Computed values

crystal & space group & system & theory & remark & result \\
\hline
InSc2AlO6 & Cm & - & MACE-MPA-0 (machine-learned potential) & - & ΔHf -2.95 eV/atom \\
Mg3ZrCu4 (10-10) surface & R-3m & 5.1 Å film & GGA-PBEsol & doubtful: the cells may differ in a second way, such as a distortion that only some of them made, so their differences needn't come from the stated change & surface energy per unit area 1.31 J/m^2 \\
Ti2In5 & P4/mbm & Nb-for-Ti substitution (Nb_Ti), 1 in 8 & HSE & - & substitutional energy 0.06 eV \\
SrMgGe3 (001) surface & Cmcm & 8.1 Å film & HSE & - & density of states within about 0.2 eV of the Fermi energy 0.358 states/eV per atom \\
Cs2CaCd2O4 & C2/m & F-for-O substitution (F_O) (6-fold site), 1 in 12 & HSE & - & calculated widest DOS gap near the Fermi level EF 2.242 eV; calculated occupied-unoccupied gap 0.000 eV \\
Sr2Pt2GaAl & C2/c & neutral Ga vacancy (V_Ga), 24-atom cell & BEEF-vdW & - & density of states within about 0.4 eV of the Fermi energy 0.531 states/eV per atom \\
CsVSSe2 (100) surface & P-1 & 10.9 Å film & HSE12 & doubtful: this k-mesh is coarse for a metal & EA 3.24 eV \\
TiMo4 (0001) surface & R-3m & 13.6 Å film & optB86b-vdW & - & workfunction 4.14 eV \\
Si6CGe5 & C222 & Al substituting for Si (next to 1 C), 1 in 12 & MACE-MPA-0 (machine-learned potential) & - & substitutional energy -0.30 eV \\
RuAl6Si2 (10-10) surface & P-62m & 5.8 Å film & r²SCAN & - & surface energy per unit area 0.91 J/m^2 \\
Ta2WSi2 & P4/mbm & neutral Ta-on-W antisite, 30-atom cell, from the pure elements & r²SCAN & - & energy of formation -0.69 eV \\
Ga3Al2BAs6 & P1 & Si substituting for Al (site 1 of 2), 1 in 4 & GGA-PBEsol & - & substitutional energy 1.39 eV \\
Ta3Mo & - & film with its surfaces parallel to the (001) planes, about 11 Å thick ({332} on the underlying cubic axes), with W for the outermost Ta & GGA-PBEsol & - & calculated Eg 0.00 eV \\
Ti4AlSiC2 & P-6m2 & neutral C interstitial, 32-atom cell & GGA-PBEsol & - & density of states within about 0.4 eV of the Fermi energy 0.428 states/eV per atom \\
CuSn2 (100) surface & Pnma & 5.3 Å film & r2SCAN+SOC & doubtful & density of states within about 0.2 eV of the Fermi energy 0.522 states/eV per atom \\
Be2Y2SiO7 (100) surface & P-421m & 3.6 Å film & HISS & doubtful: it includes the strain energy of another functional's geometry & surface energy per unit area 1.43 J/m^2 \\
Co2PtCu5 & Cmmm & Mn-for-Co substitution (Mn_Co) (next to 2 Co and 10 Cu), 1 in 8 & r²SCAN & - & unit-cell edge length a 5.147 Å; b lattice parameter 7.330 Å; c 5.146 Å; average distance from the dopant site to its 12 nearest neighbors 2.593 Å; change in average atomic volume 0.648 % \\
Y6Cu18ZnGa11 & R32 & - & LDA & - & density of states within about 0.4 eV of the Fermi energy 0.486 states/eV per atom \\
Y2RhPd & P4/mmm & Li-for-Pd substitution (Li_Pd), 1 in 8 & MACE-MPA-0 (machine-learned potential) & - & substitutional energy 1.68 eV \\
Sc2HfGa5 & I4mm & neutral antisite Ga on the Hf sublattice (Ga_Hf), 64-atom cell & r2SCAN+SOC & - & density of states within about 0.4 eV of the Fermi energy 0.433 states/eV per atom \\
Mg2RhSi (10-10) surface & P63/mmc & 3.6 Å film & HISS & - & calculated Eg 0.00 eV \\
Ir2B3 (10-10) surface & P63/mmc & 8.0 Å film & vdW-DF2 & doubtful: it includes the strain energy of another functional's geometry & surface energy per unit area 1.34 J/m^2 \\
ScPtGe (001) surface & Pnma & 3.7 Å film & HSE03 & - & calculated Eg 0.00 eV \\
Sc3FeC3 & Cmcm & neutral Fe vacancy (V_Fe), 28-atom cell, from the pure elements & GGA-PBEsol & - & energy of formation 5.08 eV \\